{"formula": "a 2-atom Ta cluster on bare RuAl(110)", "case": "lowest form found, unreacted with the surface", "xc": "DFT (PBEsol)", "remark": "the same calculation in r2SCAN+rVV10 missed its lab check", "binding energy per atom against isolated adatoms (positive if bound) [eV]": -0.28, "energy to detach one atom as an isolated adatom [eV]": -0.57, "energy per atom relative to the bulk metal [eV]": 0.96, "binding energy per atom against free atoms (positive if bound) [eV]": 7.97}
{"formula": "4-atom Nb cluster on α-SiO₂(101) (cristobalite) with a surface F density of 4.9 nm⁻²", "case": "lowest-energy isomer identified, without surface reaction", "xc": "rev-vdW-DF2", "remark": "the same calculation in r2SCAN+rVV10 missed its lab check; rests on an intact structure that is metastable against reacting with the surface", "binding energy per atom against isolated adatoms (positive if bound) [eV]": 3.78, "energy to detach one atom as an isolated adatom [eV]": 5.02, "energy per atom relative to the bulk metal [eV]": 3.11, "energy to split into adsorbed clusters of 2 and 2 atoms [eV]": 4.86}
{"formula": "Ru_6/θ-TaN(0001) with 1 ML NH occupying the next N sites", "case": "lowest-energy isomer identified, without surface reaction", "xc": "DFT (PBEsol)", "remark": "the same calculation in r2SCAN+rVV10 missed its lab check; the intact adatom is only metastable; rests on an intact structure that is metastable against reacting with the surface; an idealized termination", "binding energy per atom against isolated adatoms (positive if bound) [eV]": 1.23, "energy to detach one atom as an isolated adatom [eV]": 1.25}
{"formula": "3-atom Bi cluster on bare β-Mo₂N(001)", "case": "lowest-energy isomer identified, without surface reaction", "xc": "RPBE", "remark": "the same calculation in r2SCAN+rVV10 missed its lab check", "binding energy per atom against isolated adatoms (positive if bound) [eV]": -0.41, "energy to detach one atom as an isolated adatom [eV]": 0.00, "binding energy per atom against free atoms (positive if bound) [eV]": 2.98}
{"formula": "Mn_6 cluster on the clean MgO(100) surface", "case": "lowest-energy isomer identified, without surface reaction", "xc": "HSE06+D3(BJ)//r2SCAN+rVV10", "remark": "the same calculation in r2SCAN+rVV10 missed its lab check", "binding energy per atom against isolated adatoms (positive if bound) [eV]": 0.63, "binding energy per atom against free atoms (positive if bound) [eV]": 1.52, "energy to split into adsorbed clusters of 4 and 2 atoms [eV]": 1.37}
{"formula": "5-atom Ru cluster on TiN(111) terminated by a complete NH layer at the positions of the next N layer", "case": "lowest-energy isomer identified, without surface reaction", "xc": "r2SCAN+rVV10", "remark": "this method missed its lab check; the intact adatom is only metastable; a much lower form may have been missed; rests on an intact structure that is metastable against reacting with the surface; an idealized termination", "binding energy per atom against isolated adatoms (positive if bound) [eV]": 0.78, "energy to detach one atom as an isolated adatom [eV]": 1.43}
{"formula": "a 6-atom Sn cluster on Rh(111)", "case": "lowest form found, unreacted with the surface", "xc": "r2SCAN+rVV10", "remark": "this method missed its lab check; a larger cell may hold a lower, longer shape; the program warned about an electronic state; the slab's magnetism may be an artefact", "binding energy per atom against isolated adatoms (positive if bound) [eV]": 0.08, "energy to detach one atom as an isolated adatom [eV]": 0.02, "binding energy per atom against free atoms (positive if bound) [eV]": 5.00, "energy to split into adsorbed clusters of 4 and 2 atoms [eV]": 0.01, "energy to split into adsorbed clusters of 3 and 3 atoms [eV]": 0.02}
{"formula": "Al2 cluster on H-terminated Si(111) (one H per top Si atom)", "case": "lowest-energy isomer identified, without surface reaction", "xc": "rev-vdW-DF2", "remark": "the same calculation in r2SCAN+rVV10 missed its lab check; the intact adatom is only metastable; rests on an intact structure that is metastable against reacting with the surface", "binding energy per atom against isolated adatoms (positive if bound) [eV]": 0.42, "energy to detach one atom as an isolated adatom [eV]": 0.83}
{"formula": "adsorbed aluminum cluster of 2 atoms on single-layer MoSe₂", "case": "lowest-energy isomer identified, without surface reaction", "xc": "rev-vdW-DF2", "remark": "the same calculation in r2SCAN+rVV10 missed its lab check", "binding energy per atom against isolated adatoms (positive if bound) [eV]": 0.19, "energy to detach one atom as an isolated adatom [eV]": 0.38, "energy per atom relative to the bulk metal [eV]": 1.79, "binding energy per atom against free atoms (positive if bound) [eV]": 1.56}
{"formula": "a 4-atom Zn cluster on Mo(110), with half a layer of O in threefold hollows (2×1)", "case": "lowest form found, unreacted with the surface", "xc": "r2SCAN+rVV10", "remark": "this method missed its lab check; a larger cell may hold a lower, longer shape; rests on an intact structure that is metastable against reacting with the surface; the flat form isn't level", "binding energy per atom against isolated adatoms (positive if bound) [eV]": 0.20, "energy to detach one atom as an isolated adatom [eV]": -0.01, "energy per atom relative to the bulk metal [eV]": 0.39, "binding energy per atom against free atoms (positive if bound) [eV]": 1.29, "energy to split into adsorbed clusters of 2 and 2 atoms [eV]": 0.03}
{"formula": "adsorbed titanium cluster of 4 atoms on single-layer MoS₂", "case": "lowest-energy isomer identified, without surface reaction", "xc": "DFT (PBEsol)", "remark": "the same calculation in r2SCAN+rVV10 missed its lab check; the intact adatom is only metastable; rests on an intact structure that is metastable against reacting with the surface", "binding energy per atom against isolated adatoms (positive if bound) [eV]": 1.23, "energy to detach one atom as an isolated adatom [eV]": 0.77}
{"formula": "Mo_5 cluster on the clean GaN(10-10) surface", "case": "lowest-energy isomer identified, without surface reaction", "xc": "rev-vdW-DF2", "remark": "the same calculation in r2SCAN+rVV10 missed its lab check; the intact adatom is only metastable", "binding energy per atom against isolated adatoms (positive if bound) [eV]": 1.50}
{"formula": "a 2-atom Al cluster on monolayer 1T-HfS2", "case": "lowest form found, unreacted with the surface", "xc": "HSE06+D3(BJ)//r2SCAN+rVV10", "remark": "the same calculation in r2SCAN+rVV10 missed its lab check; the program warned about an electronic state", "binding energy per atom against isolated adatoms (positive if bound) [eV]": -0.04, "energy to detach one atom as an isolated adatom [eV]": -0.09, "binding energy per atom against free atoms (positive if bound) [eV]": 2.35}
{"formula": "W_4 cluster on the clean NiAl(110) surface", "case": "lowest-energy isomer identified, without surface reaction", "xc": "RPBE", "remark": "the same calculation in r2SCAN+rVV10 missed its lab check", "binding energy per atom against isolated adatoms (positive if bound) [eV]": 1.81, "energy to detach one atom as an isolated adatom [eV]": 2.62, "energy per atom relative to the bulk metal [eV]": 2.12, "binding energy per atom against free atoms (positive if bound) [eV]": 5.54, "energy to split into adsorbed clusters of 2 and 2 atoms [eV]": 3.65}
{"formula": "a 3-atom Mg cluster on monolayer h-BN", "case": "lowest form found, unreacted with the surface", "xc": "rev-vdW-DF2", "remark": "the same calculation in r2SCAN+rVV10 missed its lab check", "binding energy per atom against isolated adatoms (positive if bound) [eV]": 0.11, "energy to detach one atom as an isolated adatom [eV]": 0.26, "energy per atom relative to the bulk metal [eV]": 1.12, "binding energy per atom against free atoms (positive if bound) [eV]": 0.26}
{"formula": "Mn_3 cluster on H-terminated 4H-SiC(0001) (one H per top-layer Si atom)", "case": "best structure found, including reacted configurations", "xc": "DFT (PBEsol)", "remark": "the same calculation in r2SCAN+rVV10 missed its lab check; it reacts with the surface, and a lower structure may well be missing", "binding energy per atom against isolated adatoms (positive if bound) [eV]": 0.95, "binding energy per atom against free atoms (positive if bound) [eV]": 2.52}
{"formula": "adsorbed bismuth cluster of 6 atoms on single-layer MoTe₂", "case": "lowest-energy isomer identified, without surface reaction", "xc": "r2SCAN+rVV10", "remark": "this method missed its lab check", "binding energy per atom against isolated adatoms (positive if bound) [eV]": 1.74, "energy to detach one atom as an isolated adatom [eV]": 2.12, "binding energy per atom against free atoms (positive if bound) [eV]": 2.11, "energy to split into adsorbed clusters of 4 and 2 atoms [eV]": 1.44, "energy to split into adsorbed clusters of 3 and 3 atoms [eV]": 2.29}
{"formula": "Ru_2 on clean C54 TiSi₂(001)", "case": "best structure found, including reacted configurations", "xc": "DFT (PBEsol)", "remark": "the same calculation in r2SCAN+rVV10 missed its lab check; may include a change of the surface itself; it reacts with the surface, and a lower structure may well be missing; the thin slab distorts; the surface is metastable, as it has a lower form", "binding energy per atom against isolated adatoms (positive if bound) [eV]": 0.46}
{"formula": "a 6-atom Pt cluster on β-Si3N4(10-10) with 4.5 NH2 and 4.5 NH per nm²", "case": "lowest form found, unreacted with the surface", "xc": "r2SCAN+rVV10", "remark": "this method missed its lab check; an atom lies within the surface; a lower flat form between the capping groups may have been missed; rests on an intact structure that is metastable against reacting with the surface; the flat form isn't level", "binding energy per atom against isolated adatoms (positive if bound) [eV]": 1.61}
{"formula": "a 2-atom Sn cluster on Ru(0001), with a full layer of H in fcc hollows", "case": "lowest form found, unreacted with the surface", "xc": "DFT (PBEsol)", "remark": "the same calculation in r2SCAN+rVV10 missed its lab check; includes the adatoms' reaction with the surface's H", "binding energy per atom against isolated adatoms (positive if bound) [eV]": 0.06, "energy to detach one atom as an isolated adatom [eV]": 0.12}
{"formula": "Fe_6 cluster on the clean AlN(10-10) surface", "case": "lowest-energy isomer identified, without surface reaction", "xc": "rev-vdW-DF2", "remark": "the same calculation in r2SCAN+rVV10 missed its lab check; a larger cell may hold a lower, longer shape; the flat form isn't level", "binding energy per atom against isolated adatoms (positive if bound) [eV]": 1.16, "energy to detach one atom as an isolated adatom [eV]": 1.24, "energy per atom relative to the bulk metal [eV]": 1.33, "binding energy per atom against free atoms (positive if bound) [eV]": 3.70, "energy to split into adsorbed clusters of 4 and 2 atoms [eV]": 1.51, "energy to split into adsorbed clusters of 3 and 3 atoms [eV]": 1.96}
{"formula": "Nb_4 cluster adsorbed on Co(0001)", "case": "lowest-energy isomer identified, without surface reaction", "xc": "r2SCAN+rVV10", "remark": "this method missed its lab check; the program warned about an electronic state", "binding energy per atom against isolated adatoms (positive if bound) [eV]": 0.24, "energy to detach one atom as an isolated adatom [eV]": 0.50, "energy per atom relative to the bulk metal [eV]": 1.02, "binding energy per atom against free atoms (positive if bound) [eV]": 5.74, "energy to split into adsorbed clusters of 2 and 2 atoms [eV]": 1.42}
{"formula": "Ag_3 on W(110)-(2×1)-O (0.5 ML, threefold hollow sites)", "case": "lowest-energy isomer identified, without surface reaction", "xc": "RPBE", "remark": "the same calculation in r2SCAN+rVV10 missed its lab check", "binding energy per atom against isolated adatoms (positive if bound) [eV]": 0.09, "energy to detach one atom as an isolated adatom [eV]": 0.13, "energy per atom relative to the bulk metal [eV]": 0.31, "binding energy per atom against free atoms (positive if bound) [eV]": 1.71}
{"formula": "6-atom palladium cluster on the bare (110) surface of rutile TiO₂", "case": "lowest-energy isomer identified, without surface reaction", "xc": "DFT (PBEsol)", "remark": "the same calculation in r2SCAN+rVV10 missed its lab check; depends on the slab's thickness", "binding energy per atom against isolated adatoms (positive if bound) [eV]": 1.10, "energy to detach one atom as an isolated adatom [eV]": 1.02, "energy per atom relative to the bulk metal [eV]": 1.48, "binding energy per atom against free atoms (positive if bound) [eV]": 2.96, "energy to split into adsorbed clusters of 4 and 2 atoms [eV]": 1.97, "energy to split into adsorbed clusters of 3 and 3 atoms [eV]": 2.49}